Calculated properties

MnNi2AuN (space group P4/mmm) / r2SCAN / CIELAB lightness L* 75 / a* coordinate in CIELAB color space 0.00 / CIE 1976 b* coordinate 2 / CIELAB chroma C* 2
MgCu2As2 (space group I4/mmm) / r2SCAN / Im ε_inter at ħω = 0.5 eV 58 / Im ε_inter at ħω = 0.75 eV 53 / Im ε_inter at ħω = 1 eV 36 / Im ε_inter at ħω = 1.25 eV 24 / Im ε_inter at ħω = 1.5 eV 17 / Im ε_inter at ħω = 2 eV 9.9